[GGA-PBEsol] Cr1 Mo6 V1 (Cmmm, #65): Debye characteristic temperature from elastic data = 482.9 K
[GGA-PBEsol] Heusler Co2FeIn (Fm-3m, #225): Debye characteristic temperature from elastic data = 385.6 K
[r2SCAN meta-GGA] Al2 Ba1 O7 Sc2 (P63/m, #176), at a pressure of 4.5 GPa: Debye characteristic temperature from elastic data = 588.4 K
[GGA-PBEsol] Fe1 Ir3 (Pm-3m, #221): Debye characteristic temperature from elastic data = 483.7 K
[GGA-PBEsol] Cl3 Cu1 Sn1 (Pm, #6): Debye characteristic temperature from elastic data = 156.7 K
[HSE06 hybrid DFT] Ag2 Cu1 Fr1 Se2 (C2/m, #12): Debye characteristic temperature from elastic data = 106.5 K
[GGA-PBEsol] Ba1 K2 O7 Ta2 (I4/mmm, #139): Debye characteristic temperature from elastic data = 410.4 K
[HSE06 hybrid DFT] C1 Ga1 Ta2 (R-3m, #166): Debye characteristic temperature from elastic data = 301.8 K
[GGA-PBEsol] Ti5Ir (C2/m): Debye characteristic temperature from elastic data = 387.4 K
[r2SCAN meta-GGA] Ga1 Ir1 (Pnma, #62): Debye characteristic temperature from elastic data = 238.6 K
[optPBE-vdW] SrLiSb (P63/mmc): Debye characteristic temperature from elastic data = 276.5 K
[GGA-PBEsol] VMnFeMg (F-43m) (remark: doubtful): Debye characteristic temperature from elastic data = 469.2 K
[SevenNet-l3i5+D3(BJ) (machine-learned potential)] Al5 As5 In1 Sb1 (Pmm2, #25): Debye characteristic temperature from elastic data = 285.7 K
[r2SCAN meta-GGA] Ag1 In1 Se4 Si1 (I-4, #82): Debye characteristic temperature from elastic data = 210.4 K
[GGA-PBEsol] ordered Ba0.5Sr0.5PdRh2In4 (P2/m, #10): Debye characteristic temperature from elastic data = 227.2 K
[vdW-DF2] Cd1 F4 H2 (Fddd, #70): Debye characteristic temperature from elastic data = 313.3 K
[HSE06 hybrid DFT] In1 Pd2 Te1 (P-6m2, #187): Debye characteristic temperature from elastic data = 223.9 K
[MACE-MPA-0 (machine-learned potential)] Nb2 O6 Sc1 (P-1, #2): Debye characteristic temperature from elastic data = 553.8 K
[PET-OMat-S (machine-learned potential)] iron(III) sulfide (Fe2S3) (P21/m, #11): Debye characteristic temperature from elastic data = 423.5 K
[GGA-PBEsol] Al1 Mg2 (C2/c, #15): Debye characteristic temperature from elastic data = 320.2 K
[r2SCAN meta-GGA] LaWO4 (Cmmm): Debye characteristic temperature from elastic data = 363.1 K
[GGA-PBEsol] VCo2Pb (Fm-3m): Debye characteristic temperature from elastic data = 298.3 K
[r2SCAN meta-GGA] Cu5 Ru1 (Cmmm, #65), at a pressure of 5 GPa: Debye characteristic temperature from elastic data = 357.2 K
[r2SCAN+D3(BJ)] Ba1 In2 O4 (I4/mmm, #139): Debye characteristic temperature from elastic data = 370.4 K